With r2SCAN meta-GGA, we obtain for In replacing Mg (In_Mg) in hexagonal Mg3Pt3Al2 (P63/mcm) (1/12 substitution) a density of states within about 0.4 eV of the Fermi level of 0.323 states/eV per atom.
Calculations on a neutral Sc monovacancy (V_Sc) in tetragonal MgSc2RuC (P4/mmm) (simulation box of 30 atoms) with r2SCAN meta-GGA yield a density of states within about 0.4 eV of the Fermi level of 0.418 states/eV per atom.